Relaxed structures from a DFT study of an O vacancy near the interface of SiO2 on Si(001) (model 3)

They can include metastable forms and reference structures, such as a clean host or a free molecule. Learned potentials proposed many of the starting structures, and made any amorphous part.

A reaction's end (H7O68Si133, charge +1), relaxed in r2SCAN:
208
Lattice="10.8886 0 0 0 10.8886 0 0.5359 0.1607 30.0152" pbc="T T T"
O 2.824 8.196 0.134
O 8.33 2.71 0.227
Si 4.396 4.12 0.606
Si 1.666 7.11 0.597
Si 3.946 9.316 0.616
Si 1.306 1.286 0.701
Si 9.149 9.11 0.735
Si 7.256 1.571 0.756
Si 9.444 3.784 0.808
Si 7.463 7.386 0.764
Si 2.824 5.416 1.841
Si 5.586 8.211 1.941
Si 2.845 0.035 1.963
Si 5.675 2.778 2.032
Si 8.335 5.522 1.959
Si 0.098 8.213 1.962
Si 8.302 10.851 2.088
Si 0.055 2.623 2.153
Si 4.239 1.388 3.324
Si 1.496 4.086 3.316
Si 4.229 6.763 3.26
Si 1.466 9.569 3.342
Si 6.988 4.164 3.386
Si 9.724 6.792 3.374
Si 6.85 9.567 3.409
Si 9.64 1.272 3.505
Si 2.859 8.151 4.637
Si 2.863 2.736 4.692
Si 0.17 5.43 4.737
Si 5.565 5.465 4.72
Si 8.286 8.165 4.693
Si 5.539 0.04 4.768
Si 8.297 2.736 4.753
Si 0.15 10.848 4.811
Si 1.509 1.371 6.095
Si 6.925 1.389 6.114
Si 4.217 4.09 6.079
Si 9.685 4.071 6.101
Si 1.528 6.81 6.071
Si 6.935 6.817 6.087
Si 4.181 9.513 6.069
Si 9.639 9.494 6.112
Si 8.302 5.433 7.437
Si 0.136 8.139 7.443
Si 5.561 8.175 7.448
Si 2.841 10.876 7.45
Si 0.142 2.707 7.472
Si 5.568 2.741 7.463
Si 2.868 5.449 7.455
Si 8.292 10.891 7.46
Si 9.656 1.349 8.845
Si 4.205 1.363 8.795
Si 1.511 4.07 8.816
Si 6.948 4.083 8.826
Si 4.222 6.807 8.842
Si 9.673 6.775 8.803
Si 1.474 9.515 8.816
Si 6.917 9.538 8.818
Si 8.29 8.139 10.133
Si 2.872 2.712 10.183
Si 8.291 2.718 10.211
Si 5.598 5.437 10.197
Si 11.028 5.41 10.168
Si 2.836 8.171 10.195
Si 5.548 10.917 10.167
Si 11.016 10.862 10.201
Si 1.518 1.341 11.54
Si 1.494 6.753 11.542
Si 9.621 9.475 11.519
Si 4.192 9.574 11.539
Si 6.879 1.375 11.567
Si 4.246 4.063 11.563
Si 9.682 4.075 11.564
Si 6.968 6.798 11.552
Si 5.582 8.207 12.831
Si 8.21 10.819 12.842
Si 11.06 2.696 12.888
Si 2.908 5.431 12.914
Si 8.328 5.436 12.946
Si 10.945 8.059 12.867
Si 5.56 2.738 13.019
Si 2.851 10.905 12.97
Si 9.599 1.294 14.092
Si 1.432 9.41 14.144
Si 4.288 6.875 14.222
Si 1.565 4.044 14.262
Si 6.873 9.501 14.295
Si 4.197 1.373 14.43
Si 6.978 4.13 14.361
Si 9.644 6.77 14.39
Si 10.884 10.722 15.398
Si 2.813 8.143 15.542
Si 8.376 2.65 15.563
Si 11.106 5.373 15.641
Si 5.767 5.726 15.665
Si 8.22 8.174 15.715
Si 5.572 10.855 15.746
Si 3.047 2.952 15.792
O 1.088 0.836 16.111
Si 10.12 3.61 16.805
Si 4.23 4.606 16.888
Si 1.813 6.541 16.93
Si 9.406 9.738 16.937
Si 7.272 1.119 16.958
Si 3.987 9.558 16.97
Si 0.828 1.971 17.235
O 2.34 2.573 17.286
Si 6.874 7.061 17.349
O 3.059 5.613 17.489
O 8.359 10.89 17.491
H 3.087 10.476 17.726
H 9.759 3.95 18.195
O 5.051 4.015 18.177
O 6.739 1.942 18.278
O 1.145 7.229 18.255
O 10.021 8.988 18.268
O 11.181 1.17 18.54
Si 5.302 8.415 18.528
Si 6.343 3.382 18.897
O 7.613 4.398 18.927
O 9.631 6.402 18.902
Si 10.657 7.668 18.967
Si 8.071 5.961 19.128
O 6.027 9.741 19.304
Si 10.912 1.222 20.119
O 5.872 3.123 20.412
O 9.323 1.177 20.502
O 11.034 8.103 20.487
O 0.671 2.59 20.652
O 7.891 6.247 20.737
Si 4.61 7.571 20.745
Si 5.715 10.506 20.665
O 0.69 10.764 20.748
O 4.66 0.807 20.765
O 3.258 2.967 20.988
Si 4.719 2.379 21.242
O 3.106 7.188 21.196
O 1.606 4.96 21.355
Si 10.921 9.433 21.403
O 7.042 10.914 21.421
Si 1.777 3.342 21.541
O 4.854 9.225 21.485
Si 8.624 0.273 21.654
O 5.601 6.718 21.677
O 9.34 9.713 21.662
Si 7.051 6.1 22.112
Si 2.399 6.085 22.194
H 4.358 9.438 22.29
O 6.922 4.567 22.617
O 5.195 2.508 22.781
O 0.787 9.214 22.81
O 1.536 2.833 23.048
O 3.564 5.32 23.021
O 8.772 0.999 23.07
O 1.472 6.785 23.298
O 7.631 6.979 23.343
Si 6.183 3.507 23.61
H 1.927 3.288 23.803
Si 0.669 8.041 23.92
O 10.03 7.614 24.114
O 7.214 2.59 24.441
Si 8.1 1.236 24.519
Si 3.906 5.161 24.597
O 5.299 4.356 24.661
Si 8.576 7.206 24.654
O 7.18 10.828 24.893
O 2.687 4.287 25.227
O 4.054 6.618 25.262
O 1.292 8.53 25.308
O 9.32 1.447 25.547
O 8.692 5.82 25.493
O 8.02 8.411 25.594
O 5.479 8.823 25.672
H 2.751 10.549 25.728
Si 6.916 9.568 25.898
O 0.763 2.723 26.132
Si 4.561 7.673 26.389
Si 2.111 9.411 26.402
Si 2.044 3.61 26.565
Si 10.173 2.259 26.653
O 9.359 3.63 26.974
Si 8.98 5.212 26.977
O 3.267 8.424 27.009
O 3.168 2.665 27.229
O 5.359 4.146 27.39
O 6.945 10.181 27.398
O 5.406 6.829 27.486
O 1.097 9.969 27.528
O 1.659 4.804 27.568
O 10.215 6.051 27.636
O 5.375 1.434 27.716
O 7.63 5.405 27.833
O 10.39 1.215 27.877
Si 4.596 2.829 27.972
Si 6.042 5.454 28.086
Si 6.162 0.227 28.478
Si 0.591 5.545 28.533
Si 11.038 10.774 28.57
O 9.923 9.755 29.169
O 1.384 6.74 29.274
H 7.705 7.318 29.346
O 5.117 10.176 29.282
O 7.226 0.932 29.459
O 4.407 3.133 29.552
O 10.897 4.462 29.572
H 2.36 2.377 29.708
O 5.757 5.373 29.684
O 0.986 0.323 29.875

A reaction's end (H7O68Si133, charge +1), relaxed in HSE06:
208
Lattice="10.8886 0 0 0 10.8886 0 0.5359 0.1607 30.0152" pbc="T T T"
O 2.824 8.186 0.18
O 8.321 2.708 0.275
Si 4.407 4.115 0.64
Si 1.671 7.095 0.628
Si 1.298 1.276 0.729
Si 3.941 9.308 0.651
Si 7.253 1.563 0.791
Si 7.467 7.379 0.802
Si 9.154 9.102 0.767
Si 9.438 3.773 0.854
Si 2.835 5.414 1.87
Si 2.832 0.023 1.99
Si 8.332 5.516 1.995
Si 0.1 8.202 1.987
Si 5.587 8.207 1.966
Si 5.674 2.769 2.065
Si 8.305 10.845 2.113
Si 0.054 2.613 2.186
Si 4.229 1.383 3.34
Si 1.497 4.084 3.332
Si 4.23 6.763 3.282
Si 6.983 4.162 3.411
Si 9.722 6.789 3.395
Si 1.46 9.562 3.365
Si 6.848 9.566 3.425
Si 9.637 1.267 3.53
Si 2.857 8.151 4.649
Si 2.86 2.737 4.702
Si 0.172 5.43 4.746
Si 5.563 5.468 4.735
Si 8.284 8.166 4.7
Si 5.535 0.042 4.775
Si 8.295 2.737 4.765
Si 0.148 10.846 4.827
Si 1.506 1.376 6.098
Si 6.918 1.393 6.116
Si 4.212 4.095 6.083
Si 9.684 4.075 6.103
Si 1.525 6.813 6.074
Si 6.933 6.823 6.09
Si 4.177 9.518 6.07
Si 9.632 9.495 6.117
Si 8.301 5.441 7.43
Si 0.132 8.144 7.437
Si 5.559 8.185 7.44
Si 2.841 10.884 7.444
Si 0.14 2.715 7.467
Si 5.565 2.749 7.457
Si 2.865 5.457 7.452
Si 8.287 10.899 7.453
Si 4.2 1.376 8.782
Si 9.65 1.36 8.829
Si 1.505 4.082 8.805
Si 6.945 4.094 8.81
Si 4.218 6.82 8.825
Si 9.668 6.785 8.791
Si 1.47 9.524 8.798
Si 6.909 9.551 8.806
Si 8.284 8.153 10.109
Si 5.545 10.934 10.149
Si 2.869 2.728 10.162
Si 8.287 2.731 10.188
Si 11.024 5.425 10.15
Si 5.595 5.454 10.169
Si 2.833 8.185 10.17
Si 11.013 10.876 10.172
Si 1.511 1.358 11.506
Si 6.874 1.397 11.542
Si 4.241 4.088 11.528
Si 9.674 4.09 11.535
Si 1.493 6.772 11.512
Si 6.961 6.815 11.52
Si 9.616 9.494 11.481
Si 4.181 9.594 11.508
Si 11.056 2.713 12.847
Si 10.944 8.086 12.819
Si 5.572 8.226 12.788
Si 8.215 10.842 12.801
Si 2.901 5.45 12.88
Si 8.318 5.455 12.904
Si 2.841 10.927 12.933
Si 5.557 2.773 12.977
Si 9.598 1.319 14.054
Si 1.409 9.447 14.106
Si 1.556 4.057 14.216
Si 4.274 6.905 14.179
Si 6.874 9.517 14.234
Si 6.967 4.162 14.324
Si 9.652 6.785 14.323
Si 4.179 1.42 14.37
Si 10.869 10.756 15.376
Si 8.378 2.684 15.508
Si 2.782 8.165 15.486
Si 11.099 5.389 15.576
Si 5.742 5.755 15.621
Si 8.242 8.194 15.63
Si 5.593 10.919 15.646
Si 3.025 2.977 15.757
O 1.058 0.851 16.126
Si 10.108 3.645 16.761
Si 3.93 9.679 16.822
Si 7.27 1.167 16.904
Si 4.205 4.635 16.853
Si 1.78 6.561 16.881
Si 9.384 9.757 16.89
Si 0.809 2.003 17.236
O 2.322 2.602 17.245
Si 6.917 7.076 17.262
O 3.028 5.643 17.427
O 8.319 10.899 17.422
H 3.108 10.589 17.659
O 5.024 4.047 18.132
H 9.703 4.028 18.125
O 6.729 2.005 18.197
O 1.07 7.221 18.187
Si 5.469 8.681 18.178
O 9.975 8.989 18.213
O 11.165 1.241 18.557
Si 6.303 3.41 18.869
O 7.56 4.447 18.901
O 9.562 6.439 18.936
Si 10.615 7.686 18.939
Si 8.007 5.998 19.149
O 5.997 9.772 19.252
H 4.785 7.568 19.613
Si 10.899 1.234 20.144
O 5.826 3.129 20.368
O 11.04 8.128 20.431
O 9.313 1.166 20.517
O 4.677 0.79 20.719
O 0.653 2.588 20.706
O 7.746 6.29 20.732
Si 5.652 10.408 20.719
O 0.688 10.765 20.727
O 3.245 2.935 21.016
Si 4.714 2.337 21.222
Si 4.563 7.664 21.163
O 1.589 4.935 21.424
O 3.049 7.205 21.395
Si 10.931 9.432 21.384
O 7.039 10.847 21.364
O 4.877 9.204 21.493
Si 8.595 0.232 21.64
Si 1.777 3.316 21.591
O 9.352 9.694 21.638
O 5.561 6.693 21.929
Si 7.047 6.088 22.187
Si 2.334 6.054 22.313
O 6.96 4.539 22.64
O 5.223 2.489 22.747
O 0.792 9.172 22.776
O 8.73 0.934 23.07
O 1.541 2.794 23.091
O 3.498 5.275 23.112
O 1.373 6.727 23.402
O 7.729 6.941 23.37
Si 6.192 3.47 23.604
H 1.956 3.223 23.845
Si 0.674 8.075 23.954
O 10.034 7.729 24.24
O 7.206 2.546 24.442
Si 8.091 1.195 24.525
O 5.308 4.312 24.659
Si 3.913 5.112 24.661
Si 8.602 7.212 24.716
O 7.185 10.798 24.947
O 2.715 4.227 25.304
O 4.075 6.561 25.331
O 1.364 8.625 25.28
O 9.325 1.442 25.53
O 8.747 5.816 25.531
O 7.97 8.369 25.659
O 5.453 8.809 25.739
Si 6.89 9.547 25.946
H 2.835 10.593 25.87
O 0.765 2.685 26.174
Si 4.551 7.646 26.439
Si 2.147 9.432 26.445
Si 2.038 3.568 26.624
Si 10.163 2.23 26.658
O 9.365 3.607 26.993
Si 8.988 5.187 27.008
O 3.247 8.383 27.05
O 3.147 2.629 27.316
O 5.332 4.136 27.429
O 6.927 10.17 27.443
O 5.398 6.814 27.546
O 1.638 4.769 27.612
O 1.094 9.947 27.56
O 10.204 6.02 27.704
O 5.376 1.433 27.768
O 7.62 5.375 27.835
O 10.356 1.173 27.874
Si 4.586 2.817 28.023
Si 6.038 5.435 28.115
Si 6.157 0.22 28.518
Si 0.589 5.519 28.581
Si 11.03 10.759 28.584
O 9.93 9.739 29.206
O 1.392 6.708 29.318
O 5.11 10.181 29.331
H 7.718 7.293 29.387
O 7.218 0.919 29.505
O 4.408 3.129 29.601
O 10.905 4.449 29.635
O 5.78 5.348 29.717
H 2.385 2.376 29.767
O 0.971 0.344 29.881

A reaction's end (H7O68Si133, charge +1), relaxed in HSE06:
208
Lattice="10.8886 0 0 0 10.8886 0 0.5359 0.1607 30.0152" pbc="T T T"
O 2.825 8.193 0.163
O 8.323 2.716 0.267
Si 4.407 4.127 0.636
Si 1.668 7.105 0.619
Si 3.943 9.315 0.641
Si 1.306 1.288 0.727
Si 7.253 1.575 0.789
Si 9.441 3.787 0.836
Si 7.473 7.391 0.802
Si 9.157 9.12 0.764
Si 2.834 5.424 1.867
Si 2.835 0.026 1.988
Si 8.338 5.525 1.992
Si 0.102 8.212 1.983
Si 5.589 8.216 1.963
Si 5.673 2.778 2.063
Si 8.304 10.856 2.114
Si 0.057 2.626 2.175
Si 4.234 1.386 3.342
Si 1.502 4.09 3.333
Si 4.235 6.77 3.283
Si 6.988 4.167 3.41
Si 9.729 6.795 3.396
Si 1.466 9.565 3.368
Si 6.852 9.571 3.428
Si 9.643 1.278 3.527
Si 2.865 2.739 4.707
Si 5.569 5.471 4.738
Si 2.863 8.153 4.656
Si 8.289 8.169 4.706
Si 5.54 0.045 4.782
Si 8.3 2.741 4.769
Si 0.177 5.434 4.752
Si 0.152 10.852 4.827
Si 1.513 1.375 6.106
Si 6.927 1.393 6.124
Si 4.22 4.094 6.09
Si 9.691 4.075 6.11
Si 1.533 6.813 6.084
Si 6.94 6.822 6.099
Si 4.185 9.517 6.08
Si 9.641 9.498 6.124
Si 8.308 5.439 7.442
Si 0.141 8.144 7.448
Si 0.146 2.713 7.479
Si 5.573 2.747 7.468
Si 2.874 5.454 7.464
Si 5.567 8.181 7.454
Si 2.847 10.881 7.456
Si 8.295 10.897 7.466
Si 4.211 1.368 8.795
Si 9.661 1.356 8.846
Si 1.516 4.076 8.818
Si 6.955 4.089 8.827
Si 4.228 6.813 8.844
Si 9.679 6.781 8.804
Si 1.48 9.52 8.816
Si 6.921 9.544 8.821
Si 8.297 8.145 10.128
Si 2.879 2.718 10.178
Si 8.296 2.723 10.21
Si 5.605 5.444 10.192
Si 11.036 5.419 10.166
Si 2.843 8.178 10.193
Si 5.556 10.925 10.166
Si 11.022 10.869 10.195
Si 1.528 1.345 11.529
Si 1.502 6.762 11.537
Si 6.974 6.807 11.544
Si 9.627 9.483 11.508
Si 4.199 9.581 11.532
Si 6.885 1.383 11.565
Si 4.253 4.069 11.551
Si 9.688 4.083 11.555
Si 5.591 8.216 12.821
Si 8.219 10.823 12.83
Si 11.07 2.703 12.868
Si 2.919 5.438 12.9
Si 8.333 5.445 12.93
Si 10.954 8.074 12.854
Si 5.563 2.748 13.007
Si 2.861 10.914 12.96
Si 9.614 1.3 14.069
Si 1.441 9.424 14.134
Si 1.574 4.047 14.238
Si 4.298 6.88 14.206
Si 6.981 4.14 14.341
Si 6.882 9.508 14.283
Si 4.205 1.381 14.417
Si 9.65 6.784 14.365
Si 10.89 10.734 15.386
Si 8.381 2.652 15.524
Si 2.824 8.15 15.52
Si 11.11 5.38 15.598
Si 5.777 5.736 15.649
Si 8.226 8.174 15.699
Si 5.582 10.866 15.729
Si 3.044 2.955 15.777
O 1.068 0.842 16.135
Si 10.109 3.632 16.763
Si 7.285 1.131 16.936
Si 4.238 4.608 16.863
Si 1.819 6.533 16.887
Si 4.002 9.562 16.942
Si 9.409 9.741 16.911
Si 0.814 2 17.232
O 2.326 2.595 17.265
Si 6.885 7.072 17.331
O 3.059 5.611 17.453
O 8.373 10.899 17.458
H 3.097 10.478 17.688
O 5.069 4.036 18.147
H 9.717 4.012 18.134
O 6.777 1.992 18.23
O 1.148 7.188 18.238
O 10.047 8.989 18.238
Si 5.333 8.459 18.506
O 11.161 1.242 18.557
Si 6.344 3.397 18.89
Si 10.675 7.679 18.943
O 7.603 4.43 18.971
O 9.621 6.445 18.985
Si 8.049 5.995 19.148
O 6.016 9.8 19.247
Si 10.874 1.252 20.131
O 5.833 3.104 20.38
O 11.208 8.149 20.431
O 9.293 1.173 20.511
H 2.322 7.546 20.596
O 4.647 0.777 20.738
O 0.618 2.611 20.702
O 7.807 6.319 20.74
Si 5.649 10.411 20.704
O 0.685 10.804 20.744
Si 4.716 7.712 20.778
O 3.235 2.938 20.988
Si 4.703 2.325 21.211
O 3.033 7.162 21.154
O 1.596 4.926 21.426
Si 10.928 9.462 21.367
O 7.014 10.87 21.401
O 4.875 9.176 21.466
O 9.332 9.659 21.524
Si 8.583 0.21 21.614
Si 1.773 3.29 21.574
O 5.491 6.639 21.686
Si 6.98 6.101 22.116
Si 2.343 6.024 22.307
O 6.901 4.558 22.587
O 5.172 2.499 22.748
O 0.735 9.231 22.797
O 8.788 0.849 23.07
O 1.55 2.789 23.08
O 3.561 5.369 23.086
O 1.416 6.821 23.307
O 7.563 6.961 23.36
Si 6.181 3.473 23.563
H 1.991 3.191 23.833
Si 0.601 8.085 23.926
O 9.967 7.642 24.084
O 7.24 2.553 24.343
Si 8.11 1.195 24.491
O 5.312 4.307 24.645
Si 3.94 5.136 24.655
Si 8.527 7.212 24.654
O 7.17 10.833 24.94
O 2.708 4.265 25.255
O 4.1 6.577 25.325
O 1.224 8.561 25.309
O 9.328 1.465 25.508
O 8.699 5.838 25.498
O 7.98 8.409 25.602
O 5.455 8.832 25.75
H 2.737 10.54 25.736
Si 6.892 9.575 25.934
O 0.762 2.722 26.148
Si 4.546 7.672 26.439
Si 2.08 9.412 26.404
Si 10.161 2.26 26.637
Si 2.039 3.604 26.592
O 9.351 3.634 26.956
Si 8.973 5.215 26.977
O 3.21 8.393 26.999
O 3.157 2.67 27.274
O 5.338 4.162 27.415
O 6.938 10.192 27.433
O 1.077 9.972 27.536
O 1.639 4.805 27.577
O 5.378 6.841 27.558
O 10.203 6.042 27.658
O 5.371 1.45 27.758
O 7.615 5.413 27.819
O 10.357 1.205 27.854
Si 4.589 2.841 28.006
Si 6.035 5.461 28.115
Si 6.157 0.237 28.511
Si 0.579 5.54 28.555
Si 11.023 10.788 28.573
O 9.928 9.769 29.202
O 1.382 6.721 29.305
O 5.111 10.188 29.316
H 7.726 7.306 29.385
O 7.214 0.937 29.498
O 4.405 3.154 29.581
O 10.886 4.462 29.595
O 5.786 5.36 29.714
H 2.404 2.389 29.771
O 0.982 0.369 29.855
